Simulation summary

formula & symmetry & system & functional & ionization energy [eV] \\
\hline
K₂MnH₆ (110) & Fm-3m & 8.6 Å film & DFT-r2SCAN & 5.9 \\